DFT results

compound, case, theory, remark, vertical charge transition level above the Si0.5Ge0.5 VBM (charge 0 → +1) [eV], reorganisation energy released in charge state +1 after vertical charge transition from 0 [eV], ΔQ = (Σ mi ΔR_i²)^½ between charge states +1 and 0 [amu^½ Å]
H interstitial near the interface between HfO2/SiO2 and Si0.5Ge0.5(001) strained to Si, "1.3 Å into the amorphous SiO2 from interface 1, the upper (001) face of Si0.5Ge0.5 against SiO2, bonded to 1 Si at charge +1, bonded to 1 Si at charge -1", hybrid DFT (HSE06), one site in one model; a metastable level; its rebonding leaves an atom further out short of a bond; not converged with the cell's size; this method missed its lab check, 0.00, 0.09, 2.5